Calculated properties

We ran r2SCAN+rVV10 on HgBi$_{2}$ in P$\bar{3}$m1 (remark: metallic, and in good metals electrons carry most of the heat) and found that its bulk modulus divided by modulus of rigidity is 2.22, its longitudinal speed of sound is 2.02 km s⁻¹, its shear sound velocity is 1.07 km s⁻¹, its mean acoustic wave velocity is 1.20 km s⁻¹, its Debye temp. is 112 K and its minimum phonon thermal conductivity is 0.23 W/m·K. We ran r2SCAN+rVV10 on C$_{10}$H$_{12}$BrNO$_{3}$S in P2$_{1}$ and found that its average Bader volume of C is 9.8 Å³, its average Bader volume of H is 6.4 Å³, its average Bader volume of O is 16.9 Å³, its average Bader volume of N is 11.6 Å³, its average Bader volume of S is 5.5 Å³ and its average Bader volume of Br is 34.8 Å³. We ran r²SCAN on Th$_{5}$Sn$_{3}$ in P6$_{3}$/mcm and found that its Sn 5p orbital occupancy per atom is 2.7 and its band center ε_5p − E$_{F}$ of occupied Sn states is -2.06 eV. We ran r²SCAN on Sc$_{2}$MgIn in Cmcm and found that its heat of formation is -0.36 eV/atom. When LiNpClF4 in C2/m is calculated with r²SCAN, the ΔE$_{hull}$ is 17 meV atom⁻¹, the cohesive energy is 4.98 eV/atom, the theoretical density is 4.94 g/cm³ and the E$_{form}$ (SOC) is -3.440 eV/atom. When Y6Al2C in Fm-3m is calculated with r²SCAN, the shear modulus μ is 45.5 GPa, the Young's modulus of elasticity is 109 GPa, the Poisson's ratio (μ) is 0.20, the theoretical density is 4.35 g/cm³, the bulk modulus B is 61.3 GPa and the A$_{U}$ is 0.10. We ran r²SCAN on K$_{2}$LaBiO$_{4}$ in P2/m and found that its Bi–O nearest-neighbor distance is 2.42 Å, its La–O nearest-neighbor distance is 2.44 Å and its K–O nearest-neighbor distance is 2.80 Å. When Y$_{2}$ScAgC in P4/mmm is calculated with r²SCAN, the Y magnetic moment is 0.04 μ_B, the Sc magnetic moment is 0.08 μ_B and the Ag magnetic moment is 0.07 μ_B. When Ca$_{12}$Be$_{17}$O$_{29}$ in F$\bar{4}$3m is calculated with r²SCAN, the O 2p orbital occupancy per atom is 5.2 and the centroid of the occupied O 2p PDOS (E$_{VBM}$ = 0) is -2.21 eV. We ran r²SCAN on Na$_{4}$O(CO$_{3}$) in P1 and found that its conduction-band density-of-states effective mass is 0.57 m₀, its CB effective density of states at 300 K is 1.1e+19 cm⁻³, its energy difference between the first and second conduction bands is 2.24 eV, its effective mass of a hole (m*$_{h}$) is 3.0 m₀, its hole DOS effective mass is 14 m₀ and its effective density of states in the valence band at 300 K is 1.3e+21 cm⁻³. When barium cadmium tantalate (Ba$_{3}$CdTa$_{2}$O$_{9}$) in P$\bar{3}$m1 is calculated with r²SCAN, the cadmium electric field gradient (V$_{zz}$) is -2.35 ×10²¹ V/m², the Cd quadrupolar asymmetry parameter η$_{Q}$ is 0.00, the tantalum electric field gradient (V$_{zz}$) is 4.25 ×10²¹ V/m², the Ta quadrupolar asymmetry parameter η$_{Q}$ is 0.00, the unsigned quadrupole coupling constant (QCC) of Ta is 326 MHz and the highest pure quadrupole resonance frequency of tantalum is 69.8 MHz. We ran r²SCAN on La$_{2}$Pt$_{3}$CuSi$_{4}$ in P$\bar{4}$m2 and found that its volume is 18.1 Å³/atom. We ran r²SCAN on YAu2Sn in Fm-3m and found that its volume is 21.4 Å³/atom. When TlSr$_{2}$PuBr$_{8}$ in P2/m is calculated with r2SCAN+rVV10 shifted to the HSE06 gap, the E$_{onset}$ (direct absorption, α = 1/μm) is 4.39 eV, the computed absorption onset energy minus bandgap is 1.53 eV, the E$_{onset}$ (direct absorption, α = 10/μm) is 5.62 eV, the direct absorption coefficient at 589 nm is 0.00 per μm and the theoretical maximum power conversion efficiency of a 0.5 μm thick solar cell from direct absorption is 0.5 %. We ran r2SCAN+rVV10 on K2NpO2Cl4 in C2/m and found that its volume is 23.8 Å³/atom. We ran r²SCAN on AgMn(SeO$_{4}$)$_{2}$ in C2/m and found that its net magnetization is 0.00 μB per atom. When V6CoGa in Pm-3 is calculated with r²SCAN, the ε$_{2}$^inter(3 eV) is 17 and the ε$_{2}$^inter(5 eV) is 11. We ran r²SCAN on Ba$_{2}$Pd$_{4}$ZnSb$_{3}$ in P$\bar{4}$m2 and found that its ε$_{2}$^inter(0.5 eV) is 53, its ε$_{2}$^inter(0.75 eV) is 24, its ε$_{2}$^inter(1 eV) is 22, its ε$_{2}$^inter(1.25 eV) is 20, its ε$_{2}$^inter(1.5 eV) is 18 and its ε$_{2}$^inter(2 eV) is 9.3. When LaPdCuGa$_{2}$ in P4/nmm is calculated with r²SCAN, the ε$_{2}$^inter(0.5 eV) is 71, the ε$_{2}$^inter(0.75 eV) is 43, the ε$_{2}$^inter(1 eV) is 31, the ε$_{2}$^inter(1.25 eV) is 26, the ε$_{2}$^inter(1.5 eV) is 21 and the ε$_{2}$^inter(2 eV) is 13. When Ru$_{2}$Rh in C2/m is calculated with r²SCAN, the d$_{NN}$(Ru–Ru) is 2.61 Å and the Ru–Rh nearest-neighbor distance is 2.63 Å. When CdAl2Te2Se2 in P1 is calculated with r2SCAN+rVV10, the electron effective mass is 0.22 m₀. When Ti$_{4}$CuC$_{2}$ in Cmcm is calculated with r²SCAN, the elastic stiffness constant C$_{11}$ is 344 GPa, the elastic stiffness constant C$_{12}$ is 137 GPa, the elastic stiffness constant C$_{13}$ is 95.7 GPa, the elastic stiffness constant C$_{22}$ is 301 GPa, the elastic stiffness constant C$_{23}$ is 114 GPa and the elastic stiffness constant C$_{33}$ is 320 GPa. When Nb2WO7F in Cmmm is calculated with HSE, the computed band gap E$_{g}$ is 0.16 eV. We ran r²SCAN on NiCu3Zn4 in P4/mmm and found that its λ at the reflectance dip is 500 nm and its dip reflectivity R$_{dip}$ is 48 %. We ran r²SCAN on ScVAu$_{4}$ in P4/mmm and found that its N_3d(E$_{F}$) of Sc in states/(eV·Sc atom) is 0.26, its N_3d(E$_{F}$) of V in states/(eV·V atom) is 0.46 and its N_5d(E$_{F}$) of Au in states/(eV·Au atom) is 0.022. When wadeite-type potassium tetrasilicate is calculated with r²SCAN, the average Bader volume of K is 18.6 Å³, the average Bader volume of Si is 2.7 Å³ and the average Bader volume of O is 14.7 Å³. We ran r2SCAN+U on Eu$_{2}$VMoO$_{6}$ in P$\bar{1}$ and found that its unsigned quadrupole coupling constant (QCC) of Mo is 4.20 MHz and its highest pure quadrupole resonance frequency of molybdenum is 1.22 MHz. We ran HSE on garnet-type Mn$_{3}$Cr$_{2}$Ge$_{3}$O$_{12}$ and found that its computed direct band gap is 3.65 eV. When Ca$_{4}$AgAuN$_{2}$ in Amm2 is calculated with r²SCAN, the elastic stiffness constant C$_{11}$ is 123 GPa, the elastic stiffness constant C$_{12}$ is 30.3 GPa, the elastic stiffness constant C$_{13}$ is 41.6 GPa, the elastic stiffness constant C$_{22}$ is 117 GPa, the elastic stiffness constant C$_{23}$ is 30.9 GPa and the elastic stiffness constant C$_{33}$ is 99.8 GPa. When Pt$_{2}$Zn$_{3}$Sn$_{2}$ in P6$_{3}$/mmc is calculated with r²SCAN, the volume is 18.1 Å³/atom. We ran r²SCAN on BaPd$_{2}$Al$_{3}$ in Cmcm and found that its computed band gap E$_{g}$ is 0.00 eV. We ran r²SCAN on Y$_{7}$Pt$_{5}$In$_{6}$Ge$_{3}$ in P$\bar{6}$ and found that its Y 4d orbital occupancy per atom is 2.0, its band center ε_4d − E$_{F}$ of occupied Y states is -2.51 eV, its Pt 5d orbital occupancy per atom is 9.0, its band center ε_5d − E$_{F}$ of occupied Pt states is -3.64 eV, its In 5s orbital occupancy per atom is 1.1 and its band center ε_5s − E$_{F}$ of occupied In states is -5.95 eV.